Q: What does r2SCAN+SOC give for a neutral C vacancy (site 2 of 4) in MoSi3C4 (P1) (32-atom host supercell, chemical potentials taken from the elemental phases) (remark: doubtful: it includes the strain energy of another functional's geometry)?
A: The defect formation energy is 1.65 eV.

Task: estimate the HSE06 result for Ta replacing Zr (next to 2 C and 4 N) in Hf3Zr3CN3 (P1) (site fraction 1/9) (remark: doubtful: the cells may differ in a second way, such as a distortion that only some of them made, so their differences needn't come from the stated change).
Answer: density of states within about 0.4 eV of the Fermi level 0.469 states/eV per atom

Q: What does HSE06 give for MnZnGa4O8 (F-43m) (remark: doubtful)?
A: The hole mass (harmonic mean over directions) is 2.935 m_e.

Q: What does r2SCAN give for a neutral N interstitial in Ag3Sn (P63/mmc) (24-atom cell, Sn-rich)?
A: The defect formation energy is 2.81 eV.

Task: estimate the PET-OMAD-S (machine-learned potential) result for Zn2Al3 (P-3m1) (remark: without LO-TO splitting).
Answer: top optical phonon 269 cm⁻¹

Task: estimate the HSE06 result for a (10-10)-oriented C14 TaV2 surface (slab thickness = 8.7 Å).
Answer: theoretical band gap 0.00 eV
Experimentally, bulk TaV2 (C14, P63/mmc) has a band gap of 0 eV (a metal, no gap).

Task: estimate the PBEsol result for Ca substituting for Ba in BaNb4O6 (P4/mmm) (1 in 4).
Answer: substitution energy 0.95 eV

Q: What does HSE06 give for neutral antisite Ca on the Zn sublattice in SrCaZn2Si2 (P-3m1) (24-atom host supercell, chemical potentials taken from the elemental phases) (remark: doubtful: it includes the strain energy of another functional's geometry)?
A: The defect formation energy is 1.99 eV.

Q: What does PBEsol give for the neutral Cd self-interstitial in ordered Mg0.2Cd0.8S (I-4m2) (30-atom host supercell, chemical potentials taken from the elemental phases)?
A: The defect formation energy is 2.80 eV.

Task: estimate the GW (G₀W₀@r2SCAN) result for a (11-20)-oriented LiSnBr3 surface (R3c) (slab thickness = 7.2 Å).
Answer: theoretical band gap 5.35 eV

Task: estimate the mBEEF result for a (11-20)-oriented RbCrSe2 surface (R-3m) (slab thickness = 3.8 Å).
Answer: largest spin moment on one atom 3.301 μB

Task: estimate the HSE06 result for the (100) surface of CdHg4Te5 (Imm2) (9.2 Å film).
Answer: theoretical band gap 1.43 eV
In the lab, bulk Hg0.8Cd0.2Te (alloy, F-43m) shows a band gap of 0.16 eV (298 K, optical absorption).